Computed values

Within r2SCAN meta-GGA, Ba2Pd3AuGa4 (space group #115) is found to have a reflectance at 450 nm of 56 %, a reflectance at 550 nm of 70 %, a reflectance at 633 nm of 70 % and a reflectance at 650 nm of 71 %.